Calculated properties

Formula  Symmetry  Case  Functional  Remark  Result
tin ditelluride (SnTe2)  I4/mmm, No. 139  -  rVV10  -  computed Eg 0.0 eV
Al4P3As  Amm2  -  WC  -  hole effective mass (harmonic mean over directions) 0.319 m0
RbNaCdSe2  I-4m2, No. 119  -  DFT (r2SCAN)  -  formation energy -1.1 eV atom⁻¹
Mg4IrPtSi2  P-6m2, No. 187  same cell size and shape as Mg4IrPtAl2  DFT-PBEsol  -  phonon contribution to the basal-plane electrical resistivity at 300 K 7.091 micro-ohm cm; electron-phonon coupling strength λ 0.184; conduction-electron mean free path at 300 K 21.37 nm
LuCuAl  P63mc  on the lattice of LuCuSn  hybrid DFT (HSE06)  -  computed Eg 0.0 eV
BaVF6  R-3m, No. 166  -  hybrid DFT (HSE06)  -  formation energy -3.6 eV atom⁻¹
Cu2Pb3GeAs6  P1, No. 1  -  MACE-MPA-0 (machine-learned potential)  -  cell volume per atom 27 Å^3/atom
NbWSSe3  P3m1, No. 156  (0001) biaxial strain, ε = +1.6%  r2SCAN+D3(BJ)  without LO-TO splitting  maximum zone-center phonon frequency (no LO-TO splitting) 374 cm-1